Simulation summary

Calculations on the recoil ejection of HfF5 from the surface of rearranged form of amorphous HfO2 with F, then modified (O replaced by 2 F: 5.0 per nm²) (kick along the outward normal to the group HfF5 as a whole with ligands that it shared with its neighbours, which has 2 Hf-F and 4 F-Hf bonds to the surface and whose Hf lies 1.82 Å below the highest atom, 1.19 nm² cell at 0 K) with RPBE on r2SCAN geometries (remark: not checked against measurements; a learned potential made the glass) yield an unrelaxed removal energy of neutral HfF₅ (all atoms fixed) of 11.27 eV.